- bare Ni(111) slab, surface Ni atom (bonded to 9 Ni, and to Cl of the adsorbate; level with the adsorbate-free surface's top heavy atom; one of 7 alike) beside the adsorbed product of the step MoCl5 → MoCl4* + Cl*, areal coverage of 1.20 per square nanometer: RPBE ΔSCF on r2SCAN+rVV10 geometries (remark: its lab check passed, but had no case like this; its calibration, in a metal, may not carry over; the product may have lower forms; about the mean of a spin-split line) Ni 2p3/2 BE (vs. EF, one-point calibration to experiment) 851.64 eV
- bare NiSi(010), in the setting Pnma, whose b is the shortest axis, surface Ni atom (bonded to 4 Si, and to Cl of the adsorbate; 0.1 Å above the adsorbate-free surface's top heavy atom) beside intact adsorbed WCl5, coverage 0.89 per nm²: PBEsol ΔSCF on r2SCAN+rVV10 geometries (remark: its lab check passed, but had no case like this; the thin slab distorts; the surface is metastable, as it has a lower form; its calibration, in a metal, may not carry over; at best metastable, as a reacted form is lower) Ni 2p3/2 BE (vs. EF, one-point calibration to experiment) 852.81 eV